Calculated properties

Compound  Case  Functional  Remark  Result
orthorhombic Hf$_{0.5}$Zr$_{0.5}$O$_2$ sandwiched between W(001) electrodes with 6.0 additional O atoms/nm²  O atom (bonded to 2 W at 2.19 to 2.20 Å and 2 Hf at 2.23 to 2.25 Å; 2.6 Å from the defect's centre; 1.6 Å into the orthorhombic Hf0.5Zr0.5O2 from the electrode's outer plane that the polarization points away from) at an O vacancy (1.4 Å outside the electrode's outer plane that the polarization points away from) in a stack  r2SCAN ΔSCF  atoms' shifts narrowly missed their lab check; one small model of the interface; the stack has a lower, rebuilt form; atoms move off their sites; the defect has rebonded away from its first site; the shift's zero is unsure by a few tenths of an eV  O 1s core-level shift vs. the average line 3–5.5 Å from the metal in pristine orthorhombic Hf$_{0.5}$Zr$_{0.5}$O$_2$ -0.30 eV
gallium zinc oxide (amorphous, 5 Ga per 1 Zn)  O atom (bonded to 3 Ga; 3.39 Å from the defect) at interstitial H (charge -1; as a hydroxyl; nearest metals Zn at 2.5 Å, Ga at 2.5 Å, Ga at 2.5 Å, Ga at 2.6 Å and Ga at 2.8 Å)  DFT (r2SCAN)  such values missed their lab check; a learned potential made the glass; metals trap two of the electrons; includes a lasting rearrangement of the glass  nuclear quadrupole coupling constant C_Q of ¹⁷O 5.79 MHz; quadrupolar asymmetry parameter η$_Q$ 0.38
freestanding rutile-type SnO$_2$ (P42/mnm) nanosheet with (101) faces and a thickness of 2 cation layers  without adsorbed species  HSE06 on r2SCAN+rVV10 geometries  this method missed its lab check; the k-mesh can miss a band edge  average bulk-referenced IP of the two surfaces 8.79 eV
transition state in the aqueous cleavage of the Hf-N bond of Hf(OH)3-NH2 (a cluster model of the oxidised surface of a nitride of Hf) by water  3 further explicit waters, in pure water, hydrolysis; at this point: Hf-N breaks  ωB97M-V/SMD//B3LYP-D4  -  Wiberg bond index of the Hf–N bond to the leaving group 0.13
HN(CH$_3$)$_2$ adsorbed on θ-CuAl$_2$(101) (Al/Cu-terminated)  -  rev-vdW-DF2  this method missed its lab check  E$_{ads}$ (negative if bound) -1.13 eV; formation energy referenced to gas-phase CH$_4$, NH$_3$ and H$_2$ 0.76 eV
amorphous In-Ga-Zn-O (In:Ga:Zn = 2:1:2)  In atom (bonded to 6 O; 2.95 Å from the defect) at interstitial H (charge -1; as a hydroxyl; nearest metals Zn at 2.4 Å, Zn at 2.5 Å, In at 2.7 Å, In at 2.9 Å and In at 3.0 Å)  DFT (r2SCAN)  not checked against measurements; a learned potential made the glass; it may ionize in a larger cell; metals trap two of the electrons, and in HSE06 such forms are almost never as stable as charge +1; includes a lasting rearrangement of the glass; without the cell's charged background, about 0.2 eV higher per unit of positive charge; with the core hole its sign may differ  initial-state ΔBE(In 1s) vs. the In mean in the defect-free film -0.03 eV; initial-state In 1s core-level binding energy shift relative to the same atom in the defect-free structure -0.10 eV
rupture of the Si–N linkage of SiF$_3$–NHSiF$_3$ (a molecular model of silicon nitride) by HF and H$_3$O⁺ acting together in water  extra explicit H2O: 3, etchant: 1 mol/L, preassociated, mechanism: associative  ωB97M-V/SMD//B3LYP-D4  this method missed its lab check  ΔG of the reactant complex vs. separated reactants (25 °C) 28.8 kJ mol⁻¹; ΔG of the first intermediate (adduct) vs. separated reactants at 25 °C 6.9 kJ mol⁻¹; ΔG of TS2 vs. separated reactants (H transfer, 25 °C) 23.0 kJ mol⁻¹; Gibbs energy ΔG of the 2nd intermediate (addition complex) relative to the infinitely separated reactants at 25 °C -3.4 kJ mol⁻¹; G$_{rel}$ of the 3rd TS (Si-N bond-breaking step, T = 25 °C, zero at isolated reactants) 1.8 kJ mol⁻¹
baddeleyite-type hafnium oxide  nitrogen–tin defect pair ($\mathrm{N_{i}}$–$\mathrm{Sn_{Hf}}$), charge 0, spin 1/2, about C1 symmetry, nucleus: Hf with 7 O at 2.10 to 2.26 Å and 1 N at 2.25 Å, 2.25 Å from the atom with the most spin  hybrid DFT (HSE06)  the isotropic part lacks core polarization  ¹⁷⁷Hf Fermi contact hyperfine interaction -11.8 MHz; dipolar ¹⁷⁷Hf hyperfine coupling constant T (A∥ = a$_{iso}$ + 2T) 1.82 MHz